{"compound": "SrPtGa", "space_group": "P213", "method": "r²SCAN+rVV10", "work of adhesion to a (0001) sapphire substrate from r2SCAN with rVV10 dispersion [J/m^2]": 2.31, "wetting ratio on sapphire(0001) (r2SCAN+rVV10)": 1.09}
{"compound": "LuZr intermetallic", "space_group": "P-6m2", "method": "r²SCAN+rVV10", "work of adhesion to a (0001) sapphire substrate from r2SCAN with rVV10 dispersion [J/m^2]": 2.81, "wetting ratio on sapphire(0001) (r2SCAN+rVV10)": 0.86}